Calculated properties

AcPaS4 (space group #123) by hybrid DFT (HSE06) → calculated bandgap 1.3 eV